{"compound": "NH₃-mediated Hf–O bond hydrolysis in Hf(OH)₃–OHf(OH)₃ (HfO₂ cluster model) in water", "system": "1 M etchant, +3 explicit H2O, hydrolytic cleavage", "method": "ωB97M-V/SMD//B3LYP-D4", "remark": "this method missed its lab check; the metal has fewer neighbors than in many solids, so may react far more easily than its film; the metal may hold too few waters; ωB97M-V's barriers on metals are below measured ones; forms with a further bridge, which can be much lower, were left out", "gas-phase electronic energy component of the Gibbs free energy of activation at 25 °C [kJ mol⁻¹]": 62.0, "ΔΔG‡_solv (continuum model, 25 °C) [kJ mol⁻¹]": -3.4, "zero-point energy contribution to the Gibbs free energy of activation at 25 °C [kJ mol⁻¹]": -1.1, "thermal enthalpy correction to ΔG‡ (excluding ZPE) at 25 °C [kJ mol⁻¹]": -1.7, "-TΔS term in the Gibbs free energy barrier at 25 °C [kJ mol⁻¹]": 2.9}